First-principles data

| formula | symmetry | case | functional | ionization energy [eV] |
|---|---|---|---|---|
| CaCu2GeSe4(100) surface | I-42m | 9.1 Å thick | HSE12s | 5.64 |
| Al3AsSb2 | P63mc | (10-10) surface, 7.3 Å film | rSCAN | 5.13 |